First-principles data

Q: What does r2SCAN give for Li3Ti2VO6 (C2/m)?
A: The net spin moment is 0.0 μ_B/atom.

Task: estimate the PBEsol result for ThFe4Al8 (I4/mmm) (uniaxially strained by +1.5% along [110]).
Answer: net spin moment 0.4 μ_B/atom